DFT results

A neutral O interstitial in InGaNAs (Cm) (32-atom cell, from the pure elements) was studied in PBEsol, where its E_f equals -1.66 eV.
The (0 1 0) facet of GaAlAsSb (Pmc21) (14.4 Å film) was studied in HSE12s, where its computed band gap equals 0.95 eV.
A neutral Sn vacancy (next to 6 In and 6 Sn) in In4Sn5 (I4/mmm) (27-atom cell) was studied in r²SCAN+rVV10, where its D(E) averaged from about 0.4 eV below to about 0.4 eV above E_F equals 0.468 states/eV per atom.
A neutral As vacancy (V_As) (site 1 of 7) in Al8As7Sb (Cm) (48-atom cell, from the pure elements) was studied in HSE06 (remark: doubtful: it includes the strain energy of another functional's geometry), where its E_f equals 4.47 eV.
Pd substituting for Cu (next to 4 Cu, 2 Fe and 8 Hf) in Hf4FeCu3 (Pmmm) (1 in 12) was studied in r²SCAN+SOC (remark: doubtful: it includes the strain energy of another functional's geometry), where its energy of substitution equals -1.05 eV.
Within r2SCAN, Sc3AlO (Pmmm) is found to have a D(E) averaged from about 0.4 eV below to about 0.4 eV above E_F of 0.541 states/eV per atom, a Hill-averaged shear modulus G_H of 47.96 GPa, an E_VRH of 123.6 GPa, a polycrystalline Poisson's ratio ν (Hill average) of 0.289, a polycrystalline P-wave velocity of 6.845 km/s and a transverse sound velocity v_t of the polycrystalline aggregate of 3.731 km/s.
P replacing O (P_O) in RbAgO2 (Cmcm) (1 in 16) was studied in HSE06, where its computed max. energy gap near E_F equals 2.208 eV, its computed E_gap (HOMO-LUMO) equals 2.208 eV, its M_tot per cell equals 1 μB and its maximum atom-resolved spin moment equals 0.478 μB.
The neutral Kr interstitial (Kr_i) in Ba3Ga2 (P4/mbm) (30-atom cell, Ba-rich) was studied in r²SCAN+SOC (remark: doubtful: it includes the strain energy of another functional's geometry), where its E_f equals 1.48 eV.
Within r2SCAN, a neutral Au vacancy (next to 6 Ag, 3 Au and 3 Sn) in Au3Ag4Sn2 (C2/m) (36-atom cell) is found to have an average displacement of first-nearest-neighbor atoms away from the defect site of -0.047 Å and a maximum host-atom displacement of 0.107 Å.
A neutral Na antisite on the Ta site (Na_Ta) in NaBaTa2O6 (Cmmm) (30-atom cell) was studied in HISS, where its D(E) averaged from about 0.4 eV below to about 0.4 eV above E_F equals 0.445 states/eV per atom.
Within r²SCAN+D3(BJ), a neutral Se vacancy (V_Se) (next to 3 Mo) in NbMo3S4Se4 (P-6m2) (36-atom cell, from the pure elements) is found to have an E_f of 3.16 eV.
Within r²SCAN+rVV10+SOC, K replacing W (K_W) in WAlO4 (Cmmm) (1 in 4) is found to have an energy of substitution of 4.87 eV.
Y replacing Sc (Y_Sc) in ScAu (Pm-3m) (1 in 16) was studied in r2SCAN, where its energy of substitution equals 0.02 eV.
Within HSE06, Hf2Nb3C5 (C2/m) is found to have a D(E) averaged from about 0.4 eV below to about 0.4 eV above E_F of 0.234 states/eV per atom.
CaAgGe2 (Pnma) was studied in r²SCAN+SOC (remark: doubtful: it includes the strain energy of another functional's geometry), where its formation energy per atom equals -0.39 eV atom⁻¹.
Ca3ZnAl3Ge2 (P-62m) was studied in optB88-vdW, where its mean atomic volume equals 21.4 A^3/atom.
Within MACE-MPA-0 (machine-learned potential), the (001) surface of PbSeO4 (P21/c) (7.0 Å film) is found to have a surface energy σ of 0.22 J m⁻².
The (1 1 0) facet of Rh2ZnGe (Fm-3m) (6.3 Å film) was studied in HSE12s, where its D(E) averaged from about 0.2 eV below to about 0.2 eV above E_F equals 0.382 states/eV per atom.
The (0 1 0) facet of Co6Al5Ge (Cmmm) (6.0 Å film) was studied in HSE06 (remark: doubtful), where its work function Φ equals 4.41 eV.
Within HSE06, the (110) surface of TaSe4 (P4/mcc) (16.7 Å film) is found to have a D(E) averaged from about 0.2 eV below to about 0.2 eV above E_F of 0.218 states/eV per atom.
A film, in (110) orientation, of ScPtGaAl (about 12 Å thick (on the ordered crystal's own axes), with Lu for the outermost Sc) was studied in PBEsol, where its average nearest-neighbor distance equals 2.577 Å, its geometric thickness (center to center of the outermost atoms) equals 10.58 Å and its distance from a substituent to the closest unsubstituted atom of the slab equals 2.779 Å.
Within LDA, a neutral As interstitial in NpAs2 (P4/nmm) (24-atom cell, Np-rich) (remark: doubtful: it includes the strain energy of another functional's geometry) is found to have an E_f of 2.79 eV.
Within mBEEF, a neutral Hg-on-Cd antisite (site 2 of 4) in MgCd4HgS6 (Cm) (36-atom cell, from the pure elements) (remark: doubtful: it includes the strain energy of another functional's geometry) is found to have an E_f of 1.23 eV.
CdIn2O4 (I41/amd) was studied in BLYP, where its computed max. energy gap near E_F equals 1.149 eV and its computed E_gap (HOMO-LUMO) equals 1.149 eV.